TASK predicts that V_O near the a-Al₂O₃/1L-WSe₂ interface (1.7 Å from interface 1 in a-Al₂O₃, coordinated by 3 Al) (remark: one site in one model; a metastable level in HSE06; not converged with the cell's size; a lower structure may be missing; the same calculation in HSE06 missed its lab check) has a (+2/+1) charge transition level above the VBM of monolayer WSe₂ of 0.13 eV.